Simulation summary

crystal	space group	system	functional	remark	result
PtCu3	Pm-3m	(110) top surface, current along [001], single crystal with fully diffuse surfaces	r2SCAN + a Boltzmann size-effect model	not checked against measurements; its bulk resistivity comes from a calculation that missed its lab check	electrical resistivity as a 5 nm thin film at 295 K 10.1 uOhm cm; electrical resistivity as a 10 nm thin film at 295 K 6.91 uOhm cm; electrical resistivity as a 20 nm thin film at 295 K 5.10 uOhm cm
α-quartz SiO2	P3221	B on Si's site next to a vacancy of O, charge 0, spin 1/2, about C1 symmetry, nucleus: O with 2 Si at 1.61 to 1.63 Å, 1.63 Å from the atom with the most spin	HSE06	-	p contribution to the site's PAW-sphere spin magnetisation 0.056 electrons
free-standing rock-salt (Fm-3m) MgO(110) slab with 10 cation layers	-	double-sided adsorption, 2 HF per side per (2×2) cell of 50 Å²	r2SCAN+rVV10	not checked against measurements	average bond length of 2-fold coordinated surface F 1.91 Å; average q$_{Bader}$ of surface F bound to 2 cations -0.87 e; average bond length of 4-fold coordinated surface O 1.96 Å; average q$_{Bader}$ of surface O bound to 4 cations -1.62 e; ⟨M–OH⟩ bond length for surface OH shared by 4 metal centers 2.17 Å; average Bader charge of surface OH bonded to 4 cations -0.86 e
the reaction SiHF3* → SiF3* + H* on Mo(321)	-	-	harmonic transition-state theory on RPBE//rev-vdW-DF2	the path may rise further; it probably has a faster way to split; only an estimate, as no saddle converged	log10 of the reverse reaction rate per site in s⁻¹ at unit coverages and 300 °C -3.6; log10 of the probability of reaction per surface impingement from the gas at 300 °C -7.9